DFT results

Formula; System; Theory; Remark; Result
clean (111) surface of aluminum; "C atom (in C4F4; bonded to F and 2 C; C-F 1.35 Å, C-C 1.35 to 1.45 Å) of reacted hexafluorobutadiene (split into 2 × F (on Al) and C4F4 (on Al)), 0.91 nm⁻² coverage"; r2SCAN on r2SCAN+rVV10 geometries; other products may be lower; "net Bader charge of the carbon atom in the ground state 0.52 e; Bader charge on C in the core-hole state, including the charge of the hole -0.54 e; adsorbate's uptake of Bader electrons in response to core ionisation (overstates the charge transfer) 0.64"
amorphous SiO2 bearing 4.1 fluorine atoms per square nanometer; "C atom (bonded to 2 H, O and C; one of 3 alike) of intact adsorbed (3-aminopropyl)triethoxysilane, 0.69 nm⁻² coverage"; r2SCAN on r2SCAN+rVV10 geometries; "one small patch, and a learned potential made the glass; the surface is metastable, as it has a lower form"; "net Bader charge of the carbon atom in the ground state 0.47 e; Bader charge on C in the core-hole state, including the charge of the hole -0.57 e; adsorbate's uptake of Bader electrons in response to core ionisation (overstates the charge transfer) 0.05; CLS_max − CLS_min for C 1s over like atoms (initial state) 0.10 eV"
TiN(100) (clean surface); "C atom (in C2H6N; bonded to 3 H and N; one of 2 alike) of the adsorbed product of the step Sn(NMe2)4 → Sn(NMe2)3* + NMe2*, 0.86 nm⁻² coverage"; r2SCAN on r2SCAN+rVV10 geometries; "the product may have lower forms; the hole is probably overscreened in this small cell"; "Bader charge on C in the core-hole state, including the charge of the hole -0.76 e; adsorbate's uptake of Bader electrons in response to core ionisation (overstates the charge transfer) 0.54"
bare (0001) face of beta-Si3N4; "C atom (bonded to 3 H and C; 2.3 Å above the adsorbate-free surface's top heavy atom) of intact adsorbed SiH2(NHtBu)2, 0.67 nm⁻² coverage"; r2SCAN on r2SCAN+rVV10 geometries; "the surface is metastable, as it has a lower form; partly dissociated, with a bond stretched by over 18%; at best metastable, as a reacted form is lower"; "net Bader charge of the carbon atom in the ground state -0.03 e; Bader charge on C in the core-hole state, including the charge of the hole -1.11 e; adsorbate's uptake of Bader electrons in response to core ionisation (overstates the charge transfer) 0.12"
fluorinated (-111) face of monoclinic-phase HfO2 carrying 18.3 fluorine atoms per square nanometer; C atom (bonded to 2 H and 2 C) of intact adsorbed EtCOOH, 0.76 nm⁻² coverage; r2SCAN on r2SCAN+rVV10 geometries; "the surface is metastable, as it has a lower form; a bond of the surface opens"; "net Bader charge of the carbon atom in the ground state 0.05 e; Bader charge on C in the core-hole state, including the charge of the hole -1.07 e; adsorbate's uptake of Bader electrons in response to core ionisation (overstates the charge transfer) 0.10"
hydroxylated (0001) surface of hexagonal La2O3 with 10.0 OH groups per nm²; "C atom (in C6H17HfN2O; bonded to 3 H and N; one of 2 alike) of the adsorbed product of the step O-Hf(NEtMe)3* + H2O → O-Hf(NEtMe)2(OH)* + HNEtMe (earlier: Hf(NEtMe)4 binds at O-H and loses NEtMe as HNEtMe), 0.83 nm⁻² coverage"; r2SCAN on r2SCAN+rVV10 geometries; "one of several forms of this termination; the surface is metastable, as it has a lower form; the product may have lower forms; a little less sure, as it converged slowly"; "Bader charge on C in the core-hole state, including the charge of the hole -0.73 e; adsorbate's uptake of Bader electrons in response to core ionisation (overstates the charge transfer) 0.13"
fluorinated bixbyite Y2O3(111) surface (3.1 bridging F/nm²); "C atom (in C3H9Si; bonded to 3 H and Si; C-Si 1.85 Å) of reacted SiMe3Cl (split into C3H9Si (on O) and Cl (on Y)), 0.52 nm⁻² coverage"; r2SCAN on r2SCAN+rVV10 geometries; other products may be lower; "net Bader charge of the carbon atom in the ground state -0.78 e; Bader charge on C in the core-hole state, including the charge of the hole -1.44 e; adsorbate's uptake of Bader electrons in response to core ionisation (overstates the charge transfer) 0.12"
Si(100)-(2×1) with the dangling bond of every dimer atom saturated by one F; "C atom (in C2H4; bonded to 2 H and C, and to Si of the surface; one of 2 alike) of reacted C2H4 (inserted into a surface Si-Si bond), 0.85 nm⁻² coverage"; r2SCAN on r2SCAN+rVV10 geometries; other products may be lower; "net Bader charge of the carbon atom in the ground state -0.72 e; Bader charge on C in the core-hole state, including the charge of the hole -1.38 e; adsorbate's uptake of Bader electrons in response to core ionisation (overstates the charge transfer) 0.37"
clean (0001) surface of cobalt; "C atom (bonded to 2 H and 2 C; one of 2 alike) of intact adsorbed (benzene)(1,3-cyclohexadiene)ruthenium, 1.19 nm⁻² coverage"; r2SCAN on r2SCAN+rVV10 geometries; "partly dissociated, with a bond stretched by over 18%; the hole is probably overscreened in this small cell; a charge-transfer final state, so the main line may lie higher"; "Bader charge on C in the core-hole state, including the charge of the hole -1.03 e; adsorbate's uptake of Bader electrons in response to core ionisation (overstates the charge transfer) 0.78"
hydroxylated cubic bixbyite In2O3(111) (3.4 bridging OH/nm²); "C atom (in C2H5O; bonded to 3 H and C) of the adsorbed product of the step OH* + EtOH → OEt* + H2O, 0.56 nm⁻² coverage"; r2SCAN on r2SCAN+rVV10 geometries; the product may have lower forms; "net Bader charge of the carbon atom in the ground state 0.02 e; Bader charge on C in the core-hole state, including the charge of the hole -1.10 e; adsorbate's uptake of Bader electrons in response to core ionisation (overstates the charge transfer) 0.14"
hydroxylated monoclinic ZrO2(-111), with 4.5 bridging OH per nm²; "C atom (in C6H16HfN2; bonded to 3 H and C; one of 2 alike) of the adsorbed product of the step O-H* + O-Hf(NEtMe)3* → (O)2Hf(NEtMe)2* + HNEtMe (earlier: Hf(NEtMe)4 binds at O-H and loses NEtMe as HNEtMe), coverage 0.75 per nm²"; r2SCAN on r2SCAN+rVV10 geometries; the product may have lower forms; "net Bader charge of the carbon atom in the ground state 0.01 e; Bader charge on C in the core-hole state, including the charge of the hole -1.09 e; adsorbate's uptake of Bader electrons in response to core ionisation (overstates the charge transfer) 0.14; CLS_max − CLS_min for C 1s over like atoms (initial state) 0.14 eV"
Si0.5Ge0.5(100)-(2×1):Cl with one Cl per dimer atom; "C atom (in C4H10AlO; bonded to 3 H and Al) of reacted AlMe2(OiPr) (split into C4H10AlClO (with Cl from the slab, with no bond to the surface) and CH3 (on Ge)), 0.82 nm⁻² coverage"; r2SCAN on r2SCAN+rVV10 geometries; "one random arrangement of the alloy; other products may be lower"; "net Bader charge of the carbon atom in the ground state -0.77 e; Bader charge on C in the core-hole state, including the charge of the hole -1.40 e; adsorbate's uptake of Bader electrons in response to core ionisation (overstates the charge transfer) 0.17"